Calculated properties

r²SCAN+rVV10 predicts that the band of the bend of CH bonded to two C and Ir (mixed with the C-C stretch of CH bonded to two C and Ir; scissor of CH2 bonded to two C; the highest in wavenumber of 8 such; one mode per cell) at the reacting site after the step O-H* + Ir(EtCp)(cod) → O-Ir(cod)* + EtCpH (cod = 1,5-cyclooctadiene) on α-cristobalite SiO2(101) with 4.9 single silanols per nm² (1.6 nm² cell) (remark: not checked against measurements; the product may have lower forms) has an IIR per cell (E ⊥ surface) of 0.0 km/mol.